Computed values

| compound | space group | system | theory | result | expt. |
|---|---|---|---|---|---|
| Ta2CN | Pmmn, no. 59 | - | revTPSS | density of states N(E) averaged over approximately EF ± 0.4 eV 0.361 states/eV per atom | - |
| tetragonal AgI | - | - | GW (G0W0@PBE) | calculated band gap 2.13 eV | AgI (phase not stated): band gap = 2.8 eV (298 K) |
| Ag2Pt3Ru5 | Cmmm, no. 65 | ε_[100] = +1.5%, uniaxial | CHGNet 0.3.0 (machine-learned potential) | V/N 15.4 Å3/atom | - |
| ordered Sn0.25Si0.75 | P3m1, no. 156 | using the GeSi3 cell parameters | LDA | density of states N(E) averaged over approximately EF ± 0.2 eV 0.120 states/eV per atom | - |